Calculated properties

lanthanum grain-boundary diffusion along the CSL Σ5 (210)[001] symmetric tilt boundary in face-centred cubic rhodium / r²SCAN (remark: this method missed its lab check; may depend on the cell's width) / migration barrier of the La interstitial or interstitialcy (along [001]) 1.91 eV / migration barrier of the La interstitial or interstitialcy (along [1-20]) 1.91 eV